We ran r2SCAN molecular dynamics on one impact of a neutral 25 eV Ar atom on β-Si3N4(0001) with surface densities of 6.0 nm⁻² for OH and 6.0 nm⁻² for NH (polar angle 0°, incoming line 1.51 Å from H (1.1 Å above top) and 0.44 Å from H (0.5 Å above top), 0 K substrate, depths below the host's highest atom, negative above it) (remark: one trajectory, not a mean) and found that its projectile depth at 39.9 fs is -0.54 Å, its projectile depth at 59.6 fs is -0.07 Å, its projectile depth at 94 fs is -0.70 Å, its projectile depth at 122.6 fs is -1.75 Å, its projectile depth at 149.9 fs is -2.93 Å and its projectile depth at 177.1 fs is -4.15 Å.
We ran r2SCAN molecular dynamics on one impact of a neutral 50 eV Kr atom on p(2×2) asymmetric-dimer model of clean Si(100) (normal incidence, aimed 0.1 Å from the topmost Si atom, impact parameters 0.10 Å to top-layer Si and 1.82 Å to Si lying 1.4 Å below the top, slab temperature 0 K, depth measured from the topmost host atom (negative above it)) (remark: the slab is thin for this impact; one trajectory, not a mean) and found that its projectile depth at 36.1 fs is -0.63 Å, its projectile depth at 49.1 fs is 0.01 Å, its projectile depth at 118.4 fs is 2.49 Å, its projectile depth at 241.8 fs is 3.82 Å, its projectile depth at 367.8 fs is 4.32 Å and its projectile depth at 535.8 fs is 3.93 Å.
We ran r2SCAN molecular dynamics on one impact of a neutral 25 eV Ar atom on α-quartz (SiO2) (0001) with 9.7 geminal silanols per nm² and 2.8 per nm² of added HCl (incident along the normal, on a line that passes 1.88 Å from Cl 2.1 Å above the top and 0.48 Å from H 0.6 Å above the top, slab at 0 K, depths below the host's highest atom, negative above it) (remark: one trajectory, not a mean) and found that its projectile depth at 1.2 fs is -5.31 Å, its projectile depth at 7.1 fs is -4.66 Å, its projectile depth at 13 fs is -4.01 Å, its projectile depth at 19 fs is -3.37 Å, its projectile depth at 25.1 fs is -2.75 Å and its projectile depth at 31.5 fs is -2.13 Å.
We ran r2SCAN molecular dynamics on one impact of a neutral 50 eV Ar atom on clean TiN(100) (impinging along the normal, 0.1 Å from the highest Ti atom, its line 0.10 Å from an Ti 0.2 Å down and 0.10 Å from an N 2.2 Å down, 0 K slab, depth counted downward from the host's highest atom, negative above it) (remark: one trajectory, not a mean) and found that its projectile depth at 0.8 fs is -4.07 Å, its projectile depth at 5 fs is -3.42 Å, its projectile depth at 9.2 fs is -2.77 Å, its projectile depth at 13.4 fs is -2.12 Å, its projectile depth at 17.7 fs is -1.48 Å and its projectile depth at 21.9 fs is -1.01 Å.